Simulation summary

| Formula | System | Method | Mean screening shift of O 1s [eV] |
|---|---|---|---|
| YAM (Y4Al2O9) | element: O | r2SCAN | 2.07 |